Simulation summary

Zr₃Ta₃Ir₂ (space group R32) by HSE06 => calculated band gap 0.00 eV
HgZn₃S₃Se (space group R3m), (112̄0) facet, 7.8 Å film by PBEsol => calculated band gap 1.66 eV
Y₃Sb₂S (space group P3̄m1), (101̄0) facet, 3.6 Å film by PBEsol => calculated band gap 0.00 eV
CsScMnBr₆ (space group P312), (112̄0) facet, 13.6 Å film by HISS => calculated band gap 4.71 eV
Cd₄HgS₂Se₃ (space group Cm) by CAM-B3LYP => calculated band gap 4.00 eV
RuBiO4 (space group P21/c) by PBEsol+DMFT => calculated band gap 0.00 eV
MgAu₈Al₂ (space group C2/m), (001) facet, 12.4 Å film by HSE06 => calculated band gap 0.00 eV
Ti₂F₃I₃ (space group Amm2) by HSE06+D3 (remark: doubtful: it relaxed to a cell whose proportions differ from the given one's by over 8%) => calculated band gap 1.68 eV